[revTPSS] Ga2V in P6_222, hexagonal: volume per atom = 14.5 Å3/atom
[MACE-MPA-0 (machine-learned potential)] Ba2NbO6Sn in I4/m, tetragonal (remark: without LO-TO splitting): highest optical phonon frequency at Γ = 410 cm^-1
[HSEsol] CrSe2, sheet: net magnetization = 0.76 Bohr magnetons per atom
[DFT-PBE] CrFeHfSn2 in P2_1/c, monoclinic: net magnetization = 0.00 Bohr magnetons per atom